At the r2SCAN+rVV10 level, a single N2 molecule on free-standing 1H-MoS2 monolayer with a nearest top-bottom pair of S vacancies (at the transition state for passing through) (remark: the gas bonds to the opening on its way, and may stay there; the molecule can also react with the sheet; within the noise) shows a 5th highest normal-mode frequency of the guest in the harmonic, frozen-sheet approximation of 65 cm⁻¹.
According to r2SCAN+rVV10, a single Br atom on a pristine freestanding 1H-MoS2 monolayer (where it lands) (remark: within the noise) has a harmonic frequency of the adsorbate's 2nd highest mode (frozen substrate) of 23 cm⁻¹ and a harmonic frequency of the adsorbate's 3rd highest mode (substrate held fixed) of 2 cm⁻¹.
According to r2SCAN+rVV10, a single Se atom on a pristine freestanding 1H-WS2 monolayer (where it lands) has a wavenumber of the guest's highest vibration in the harmonic approximation (sheet immobilised) of 250 cm⁻¹.